Computed values

- C vacancy with added 3 H near the interface of nitrided SiO2 on the polar faces of 4H-SiC, 3.8 Å into 4H-SiC from interface 1, Si face (0001) of 4H-SiC against nitrided SiO$_2$: TASK (remark: one site in one model; the same calculation in HSE06 missed its lab check) transition level above valence band of 4H-SiC (+1/0) 1.89 eV, transition level above valence band of 4H-SiC (0/-1) 2.28 eV